Calculations on Sb in Pm-3m with LDA (VWN) yield a DOS within ~0.2 eV of E_F of 0.516 states/eV per atom and a mean Fermi velocity ⟨v_F⟩ of 15.67 10⁵ m/s.